Computed values

- amorphous In-Ga-Zn oxide (In:Ga:Zn = 1:1:2), O atom (neighbours Ga at 1.94 Å (which has 4 O), In at 2.10 Å (5 O), In at 2.16 Å (6 O); 1.68 Å from the defect) at an O vacancy (charge +2; the missing O was bonded to 4 In; nearest metals In at 2.3 Å, In at 2.4 Å, In at 2.4 Å, Zn at 2.8 Å and In at 3.3 Å), 1 eV broadening, energy scale calibrated to ZnO's measured peak: r2SCAN with a full core hole (remark: not checked against measurements; a learned potential made the glass; includes a lasting rearrangement of the glass) σ_peak (O K-edge absorption, 1st of 3 peaks) 0.93 Mb, σ_peak (O K-edge, 2nd of 3 peaks) 0.83 Mb, photoabsorption cross-section σ at the 3rd of 3 O K-edge peaks 0.42 Mb
- Si, gold–sodium complex (Au_Si–Na_i), charge +1, spin 1/2, about Cs symmetry, nucleus: Si with 3 Si at 2.33 to 2.36 Å and 1 Au at 2.42 Å, with the most spin, mean of 2 alike: DD-PBE0 on HSE06 geometries (remark: the ground state is unsure; the isotropic part lacks core polarization) isotropic part of the ²⁹Si hyperfine tensor -47.3 MHz, b(²⁹Si) (A∥ = a + 2b) -20.4 MHz
- zinc blende Al0.67Sc0.33N with As on 4.17% of the anion sites, stress-free, one quasi-random Al32Sc16N46As2 cell: DFT-LDA (remark: the same calculation in HSE06 missed its lab check) calculated band gap E_g (counting any defect levels) 1.89 eV
- MoP (space group P-6m2), free-standing 0.65 nm thick (11-20) film, 4 atomic layers, with 5.6 N atoms/nm² adsorbed in an ordered layer on the top face: r²SCAN (remark: magnetic here, unlike the bulk, perhaps spuriously) z(N) − z(highest film atom) 0.42 angstrom, d_min(N_ads–P) 1.74 angstrom, d_min(N_ads–Mo) 1.99 angstrom
- sandwich of non-crystalline SiO2 between TiN(001) slabs (oxygen content raised by 1.7 atoms per nm²), O atom (bonded to 2 Si at 1.64 to 1.75 Å and 1 Ti at 2.18 Å; 3.3 Å from the defect's centre; 2.1 Å into the amorphous SiO2 from the electrode's outer plane) at F on O's site (2.0 Å into the amorphous SiO2 from the electrode's outer plane) in a stack: LAK ΔSCF on r2SCAN geometries (remark: atoms' shifts narrowly missed their lab check; one small model of the interface; the shift's zero is unsure by a few tenths of an eV) O 1s core-level shift (CLS) referenced to the average binding energy 3 to 5.5 Å from the metal in amorphous SiO2 with the defect absent -0.06 eV
- A-La2O3, lanthanum-site chromium, overall spin moment 0 μB when the defect charge is +3, 1 μB when it is +2: HSE06 + one-dimensional multiphonon theory (remark: the host also self-traps holes; such values missed their lab check badly, and real capture can be far faster) direct NMP hole capture cross section, 300 K, charge state +2 2.1e-18 cm², direct NMP hole capture cross section, 150 K, charge state +2 2.5e-19 cm², direct NMP hole capture cross section, 450 K, charge state +2 5e-18 cm², C_p (300 K, direct multiphonon capture, defect charge q = +2 before capture) 1.6e-11 cm³/s, activation energy of the hole capture cross section near 300 K for charge state +2 0.06 eV
- WSe2 (5 layers, AbA CaC AbA CaC AcA), stacking written from the bottom layer up, anion sites capitalized: optB86b-vdW (remark: not checked against measurements; sensitive to the choice of valence shells) interlayer adhesion energy per interface 24.98 meV/Å²
- single S atom adsorbed on monolayer 1T-SnS2: transition-state theory on HSE06//r2SCAN+rVV10 (remark: the same calculation in r2SCAN+rVV10 missed its lab check on barriers; the prefactor is assumed, and may be tenfold off) adatom hop rate per path along the easy diffusion direction at 25 °C 0.021 s⁻¹, adatom hop rate per path along the easy diffusion direction at 100 °C 21 s⁻¹, adatom hop rate per path along the easy diffusion direction at 250 °C 62000 s⁻¹, adatom hop rate per path along the easy diffusion direction at 400 °C 5.5e+06 s⁻¹
- Pca2_1 Hf0.5Zr0.5O2 (110) slab in vacuum (8 cation layers), polar axis along c, alternating Hf/Zr layers, 1 extra O per 37 Å² on each face, bound as peroxide: HSE06 on r2SCAN+rVV10 geometries (remark: not checked against measurements; the k-mesh can miss a band edge) electron affinity E_vac − E_C (bulk E_C, avg. of both faces) 2.42 eV
- pristine bixbyite-type Y2O3(111), O atom (in CHO2; bonded to C, and to Y of the surface) of reacted HCOOH (split into CHO2 (on Y) and H (on O)), adsorbate coverage of 0.52 per nm²: r2SCAN ΔSCF on r2SCAN+rVV10 geometries (remark: its lab check passed, but had no case like this; other products may be lower; less sure, as electrons probably drifted into a level that the hole pulls down) O 1s BE (vs. E_vac of the adsorbate-free surface, one-point calibration to experiment) 537.11 eV, O 1s BE shift from the substrate signal 3.30 eV, final-state contribution to the O 1s core-level shift relative to the substrate peak 1.44 eV
- bare Cu(111), C atom (bonded to 3 H and C; one of 3 alike) of intact adsorbed tBuOH, coverage 1.14 per nm²: RPBE ΔSCF on r2SCAN+rVV10 geometries (remark: its lab check passed, but had no case like this; the hole is probably overscreened in this small cell) C 1s core-level binding energy relative to E_F (calibrated against one experimental peak) 284.92 eV
- GaS 4-layer slab, AbbA/BccB/CbbC/AccA stacking, stacking written from the bottom layer up, anion sites capitalized: optB86b-vdW (remark: not checked against measurements) lattice parameter fixed to that of the isolated monolayer 3.592 angstrom, potential step (top vacuum minus bottom vacuum) 0.0 mV, 2D polarization P_z (+z upward, normal to the layers) 0.000 pC/m
- GaN, gallium-site cobalt, charge +1, spin 5/2, about C3v symmetry, nucleus: Co with 4 N at 1.90 to 1.91 Å, part of the defect and with the most spin: HSE (remark: transition-metal guests' couplings missed their lab check; the orbital term is left out, and may be large) smallest-magnitude principal value of the ⁵⁹Co hyperfine tensor -140 MHz, ⁵⁹Co principal hyperfine coupling constant (second largest in magnitude) -142 MHz, largest-magnitude principal value of the ⁵⁹Co hyperfine tensor -142 MHz, core-polarization contribution to the isotropic hyperfine coupling of ⁵⁹Co -155 MHz
- β-Si3N4(0001) with 6.0 NH2 and 6.0 NH per nm², band of the umbrella of CH3 bonded to C (6 modes per cell) at the reacting site after the step N-H* + Mo(NtBu)2(NMe2)2 → N-Mo(NtBu)2(NMe2)* + HNMe2, 1.5 nm² cell: GGA-PBEsol (remark: such values missed their lab check in r2SCAN+rVV10; the product may have lower forms) harmonic band position averaged over modes with intensities as weights 1310 cm^-1
- reaction Rh(Me-amd)(CO)2* → Rh(Me-amd)(CO)* + CO* on Rh(111) precovered with 1.9 Me-amd per nm², 1.57 nm² cell, Me-amd: N,N'-dimethylacetamidinate: r2SCAN+rVV10//rev-vdW-DF2 (remark: the same calculation in rev-vdW-DF2 missed its lab check on clean surfaces' barriers; the slab's lower magnetic state isn't used) barrier height from the adsorbed reactant to the transition state 0.52 eV, saddle-point energy with respect to the gaseous reactant -3.48 eV
- the reaction Si(CH3)3(N(C(CH3)(NCH(CH3)2))(CH(CH3)2))* → Si(CH3)2(N(C(CH3)(NCH(CH3)2))(CH(CH3)2))* + CH3* on Co(0001): r2SCAN+rVV10//rev-vdW-DF2 (remark: not checked against measurements) ΔE_rxn (species adsorbed separately) -1.08 eV